First-principles data

r2SCAN+rVV10 predicts that methoxytrimethylsilane adsorbed on amorphous Si₃N₄ with surface densities of 4.3 NH₂ and 4.3 NH per nm² (surface cell area 1.16 nm²) (remark: one patch of a glass that a learned potential made; the slab has a lower form) has a minimum O(molecule)–H(surface) distance of 1.98 Å and a Bader charge of the adsorbate of -0.01 e.

PBE0-D3(BJ)//ωB97X-D3(BJ) gives the electron-induced heterolytic cleavage VOCl → VO⁺ + Cl⁻ in the gas phase (remark: not checked against measurements) a thermodynamic threshold energy at 0 K of 8.23 eV.

r2SCAN predicts that a Ga atom (bonded to 4 O; 3.36 Å from the defect) at an O vacancy holding one H (charge +1; as H on metal; the missing O was bonded to 4 Ga; nearest metals Ga at 1.8 Å, Ga at 2.1 Å, Ga at 2.2 Å, Ga at 2.3 Å and Ga at 3.4 Å) in amorphous Ga₂O₃ (remark: such values missed their lab check; a learned potential made the glass) has a C_Q (e²qQ/h) of ⁷¹Ga of 23.8 MHz and an EFG tensor asymmetry of 0.46.

B2GP-PLYP-D3(BJ)//ωB97X-D3(BJ) gives gaseous InCl2(OtBu) (name: (tert-butoxo)dichloroindium) (remark: not checked against measurements; the ion is at best metastable) an adiabatic IP of 9.29 eV.

r2SCAN gives a Ga atom (bonded to 4 O at 1.81 to 1.87 Å) (the higher in coupling of 2 such) in amorphous InGaZnO₄ (pristine, quenched model 4) (remark: such values missed their lab check; a learned potential made the glass) a C_Q (e²qQ/h) of ⁷¹Ga of 17.2 MHz and an EFG tensor asymmetry of 0.66.

rev-vdW-DF2 gives an ordered monolayer of the carboxylic acid C13H26O2 (R-COOH → RCOO* + ½ H2, R = dodecyl) on bare Ta(110) surface (5.21 × 10¹⁴ molecules/cm², 2 per cell) (remark: a carboxylate has bent over, and binds through its carbon too) a number of gauche defects in the chains of 0 per cell, an avg. no. of bonds to substrate of 4.5 per molecule, a mean bond length between adsorbate O and surface Ta of 2.15 Å and a mean bond length between adsorbate C and surface Ta of 2.57 Å.

LDA gives Lu-doped wurtzite AlN with Lu on 8.33% of cation sites ((0001) film, -3% biaxial strain, one Al₄₄Lu₄N₄₈ SQS) (remark: not checked against measurements) an a lattice parameter of 3.045 Å and a cell parameter c of 5.083 Å.

harmonic transition-state theory on optB88-vdW//rev-vdW-DF2 predicts that the dissociation of Mo(H₂O)N* into MoN* and H₂O* on Mo/N-terminated β-Mo₂N(001) (remark: the same calculation in rev-vdW-DF2 missed its lab check on barriers) has a log10 kf(200 °C) in s⁻¹ of 7.0, a log10 kf(300 °C) in s⁻¹ of 8.0, a log10 kf(400 °C) in s⁻¹ of 8.7 and a log10(k_rev/s⁻¹) at 300 °C, per site at unit coverages of 10.5.

PBEsol gives the band of the O-H stretch of hydrogen-bonded OH bonded to two Hf (the lower in wavenumber of 2 such; one mode per cell) at the reacting site after the step O-H* + MoO2Cl2 → O-MoO2Cl* + HCl on hydroxylated monoclinic HfO2(-111), with 2.3 terminal OH and 2.3 bridging OH per nm² (1.3 nm² cell) (remark: such values missed their lab check in r2SCAN+rVV10; the product may have lower forms) a harmonic normal-mode frequency of 2797 1/cm.

r2SCAN+rVV10 predicts that wurtzite Zn0.67Mg0.33O with Al on 8.33% of the cation sites and compensating vacancies on 4.17% of the cation sites (stress-free, one quasi-random Zn26Mg16Al4O48 cell) has an effective coordination of Zn atoms of 3.9, a mean bond distance of Zn to its bonded neighbours of 1.966 Å, an effective coordination of Mg atoms of 3.9, a mean bond distance of Mg to its bonded neighbours of 1.961 Å, an effective coordination of Al atoms of 4.0 and a mean bond distance of Al to its bonded neighbours of 1.788 Å.

RPBE//rev-vdW-DF2 gives the reaction 3 Rh(CH2CHCH2)(CO)2(g) + 2 Si2H6(g) → Rh3Si4(s) + 3 CH3CHCH2(g) + 6 CO(g) + 9/2 H2(g) (remark: this method missed its lab check, putting depositions too far uphill) a ZPE-uncorrected reaction energy (electronic energies only) of -2.80 eV, a thermodynamic driving force as ΔG of reaction at 200 °C, each gas at 1 bar of -7.95 eV, a thermodynamic driving force as ΔG of reaction at 300 °C, each gas at 1 bar of -8.97 eV and a thermodynamic driving force as ΔG of reaction at 400 °C, each gas at 1 bar of -9.98 eV.

PBEsol predicts that B2 MgTl has a unit-cell parameter a of 3.619 Å. As measured, it has a = 3.635 Å (CsCl type (B2)).

r2SCAN-D4//ωB97X-D3(BJ) predicts that an intermediate in the gas-phase ligand-exchange reaction MoO₂Cl₂ + AlH₃ → MoH(O)₂Cl + AlH₂Cl (total spin 0, having both the existing and the new bonds) (remark: not checked against measurements) has a ΔH_298 with respect to the isolated reactants of -93.0 kJ/mol.

HSE06 on r2SCAN geometries gives an O atom (bonded to 2 In and 2 Zn; 2.99 Å from the defect) at an O vacancy holding one H (charge +1; as H on metal; the missing O was bonded to 1 In, 1 Ga and 1 Zn; nearest metals Ga at 1.6 Å, Zn at 2.0 Å, In at 2.4 Å, Zn at 3.5 Å and Zn at 3.7 Å) in amorphous mixed oxide of indium, gallium and zinc in the atomic proportions 2:1:2 (remark: such values missed their lab check; a learned potential made the glass) a ¹⁷O quadrupole coupling C_Q (eQV_zz/h) of -3.37 MHz.

PBEsol ΔSCF on HSE06 geometries predicts that an O atom (bonded to 2 Si at 1.68 to 1.69 Å and 1 Hf at 2.81 Å; 0.3 Å into the amorphous HfO2 from the interface) in a stack of Si(001)–HfO₂ interface (remark: atoms' shifts narrowly missed their lab check; one small model of the interface) has an O 1s XPS peak shift towards higher binding energy from the average position inside the amorphous HfO₂ of 1.20 eV, an initial-state (IS) term of the O 1s core-level shift (CLS) with the mean line inside the amorphous HfO₂ taken as zero of 1.15 eV and an O 1s binding-energy shift due to final-state effects (reference: average line inside the amorphous HfO₂ film) of 0.05 eV.

ωB97M-V/SMD//B3LYP-D4 with no outer waters predicts that the conversion of [Mn(H₂O)₆]²⁺ to dissolved [Mn(C₃H₂O₄)(H₂O)₄] in water with uptake of one C₃H₂O₄²⁻ and loss of 2 H₂O (ligand, in any protonation state: malonate) (remark: this method missed its lab check; the method's mean absolute error on like measurements is 8.1 log units) has a lg K for complex formation at 25 °C of 12.4 and a standard reaction Gibbs energy at 25 °C of -70.9 kJ/mol.

r2SCAN+rVV10//rev-vdW-DF2 gives SiI₄ on CsCl-type RuSi(110) terminated by both Ru and Si (remark: the same calculation in rev-vdW-DF2 missed its lab check; a pose with a barely broken bond is lower; some starts fell apart, so it may be short-lived) an adsorption energy ΔE_ads (exothermic negative) of -1.40 eV and a ΔEf (vs. HI(g), SiH₄(g), H₂(g)) of -4.15 eV.

HSE06 gives an interface-adjacent H interstitial in the Al₂O₃/GaN(0001) heterostructure (4.6 Å inside the amorphous Al₂O₃ from interface 2, where it meets the N face (0001̄) of GaN, charge +1 geometry bonded to 1 O, charge -1 geometry bonded to 1 Al) (remark: one site in one model; shallow levels aren't counted; its depth differs with its charge) a thermodynamically stable charge state for EF at the GaN valence band maximum of 1 e and a most stable defect charge when the Fermi energy is at the bottom of the GaN conduction band of -1 e.

rev-vdW-DF2 with HSE06 band edges predicts that S replacing O in YAG (YAG) (chemical potentials referenced to the elemental phases) (remark: not checked against measurements) has a formation energy for EF in the middle of the band gap of 5.29 eV and a ground-state defect charge for EF − EV = Eg/2 of 0.00 e.

r2SCAN+rVV10 predicts that vacancy-compensated La-doped Pca2₁ Hf₀.₅Zr₀.₅O₂, La on 6.25% of cation sites and vacancies on 1.56% of O sites (uniform switching through the tetragonal structure, (001) film, ε_biax = +1%, one quasirandom Hf₁₅Zr₁₅La₂O₆₃ cell) (remark: the tetragonal structure is no minimum here, so the path may pass by others) has an average anion displacement during polarization switching, measured against the cations of 0.499 Å and an effective charge per anion over the polarisation reversal path of -1.92 e.

PBE0-D3(BJ)//ωB97X-D3(BJ) gives gaseous WF3⁻ (triplet, anion of: tungsten trifluoride) an Eel(quintet) − Eel(triplet) of 0.30 eV.

ωB97M-V//ωB97X-D3(BJ) predicts that elimination of neutral CO from gaseous W(CO)₅(N₂)⁻ (a loosely bound anionic complex) to form W(CO)₄(N₂)⁻ (remark: not checked against measurements) has a 0 K dissociation energy of 1.12 eV.

PBE0-D3(BJ) gives the gas-phase reaction BiCl2(SH) → BiCl2 + SH a d(Bi-S) to the leaving ligand in the reactant of 2.497 Å, a total Wiberg-Mayer bond order to the dissociating ligand of 0.98, a relaxed stretching force constant of the bond being broken of 172 N/m, an atoms-in-molecules (AIM) charge on the leaving ligand in the reactant of -0.35 e and a De to unrelaxed fragments of 253 kJ/mol.

RPBE gives V_ZrV_Al in ZrAl (Cmcm, no. 63) (remark: the same calculation in r2SCAN missed its lab check on diffusion in compounds) an effective defect formation energy in the stoichiometric compound at 300 °C of 4.07 eV.

rev-vdW-DF2 gives the reaction Ir(CH2CHCHCH2)(Cp)* + O* → Ir(cyclo[CCHCHCHCH])(CH2CHCHCH2)* + OH* on Ir(211) (remark: this method puts whole depositions too far uphill) a reaction energy for separately adsorbed reactants and products of -1.57 eV.

r2SCAN predicts that vacancy-compensated La-doped Pca2₁ HfO₂, La on 6.25% of cation sites and vacancies on 1.56% of O sites ((111) film, -1% biaxial strain, one Hf₃₀La₂O₆₃ SQS) (remark: not checked against measurements) has an a lattice parameter of 5.254 Å, a cell length b of 5.040 Å and a cell parameter c of 5.098 Å.

RPBE on r2SCAN+rVV10 geometries predicts that a shorted capacitor of polar (Pca21) Hf0.5Zr0.5O2 (001) between Mo(110) electrodes (8 cation planes thick, ordered alloy, bcc Mo strained to fit the film, abrupt single-domain model, polarization counted from cubic fluorite, with 1/2 O removed and 1/2 N added for each outermost cation at its top interface, at the top electrode) (remark: the same calculation in r2SCAN+rVV10 missed its lab check; includes any change in the interface's bonding) has an n-type Schottky barrier for P away from the electrode relative to P toward it of 0.14 eV.

HSE06 + Boltzmann transport with a constant mean free path predicts that HfRhSi (Pnma, no. 62) (r2SCAN-relaxed structure, b < a < c) (remark: the same calculation in r2SCAN missed its lab check; a component's sign depends on the scattering that is assumed) has a low-field ordinary Hall constant at 295 K for a field applied along the a direction (positive if hole-like) of -1.32 ×10⁻¹⁰ m³/C, a low-field ordinary Hall constant at 295 K for a field applied along the b direction (positive if hole-like) of 2.38 ×10⁻¹⁰ m³/C, a RH (ordinary, B → 0, B ∥ c, T = 295 K, negative if electron-like) of 1.02 ×10⁻¹⁰ m³/C and an ordinary Hall coefficient R0 in the weak-field limit at 295 K, averaged over directions (negative for electron-like carriers) of 0.692 ×10⁻¹⁰ m³/C.

optB88-vdW//rev-vdW-DF2 predicts that SiCH₃(ads) on TaSi₂(101̄2) with Si termination (remark: the same calculation in rev-vdW-DF2 missed its lab check) has a ΔEf (vs. CH₄(g), SiH₄(g), H₂(g)) of -0.42 eV.

PBEsol predicts that wurtzite AlN with Ca on 16.7% of the cation sites and Zr on 16.7% of the cation sites ((0001) film at 0% biaxial strain, one quasi-random Al32Ca8Zr8N48 cell, single domain) (remark: not checked against measurements) has an e33 of 1.93 C m⁻², an e31 of -0.75 C m⁻², an e15 of -0.34 C m⁻² and an effective thin-film piezoelectric coefficient e31,f of -1.85 C m⁻².

r2SCAN+rVV10 predicts that the reaction Se-Se + HF → Se-F + H-Se of one molecule with one Se-Se bond in amorphous GeSe2 (at one 2.31 Å bond picked as typical, with the attacked Se bonded to 1 Se and 1 Ge, and the leaving Se to 1 Se and 1 Ge at an angle of 100° to the bond) (remark: this method missed its lab check on reaction energies; a learned potential made the glass; the attacked bond doesn't fully break) has a reaction energy relative to the gas-phase molecule and the pristine glass (negative = exothermic) of 1.71 eV.

scalar-relativistic MP2 predicts that a neutral N atom interacting with a neutral Cs atom in vacuum (lowest electronic state found, relative to the separated-atom limit) (remark: not checked against measurements) has an interatomic potential at 1.1 Å of 42.46 eV, an interatomic potential at 1.2 Å of 25.45 eV, an interatomic potential at 1.3 Å of 15.04 eV, an interatomic potential at 1.4 Å of 8.736 eV, an interatomic potential at 1.5 Å of 4.963 eV and an interatomic potential at 1.6 Å of 2.754 eV.